Within TASK, interstitial-type H defect near the boundary of non-crystalline HfO₂ on non-crystalline In₃GaZn₂O₈ (0.1 Å from interface 2 in a-HfO₂, bonded to 1 O for q = +1 and to 1 Hf + 1 In for q = -1) (remark: one site in one model; shallow levels aren't counted) is found to have a stable charge across the gap of amorphous In3GaZn2O8 of 1 e.

interstitial-type H defect near the boundary of non-crystalline Al₂O₃ on non-crystalline In₃GaZn₂O₈ (0.5 Å from interface 1 in a-In₃GaZn₂O₈, bonded to 1 O for q = +1 and to 1 Ga + 1 Zn for q = -1) was studied in HISS (remark: one site in one model; shallow levels aren't counted), where its stable charge across the gap of amorphous In3GaZn2O8 equals 1 e.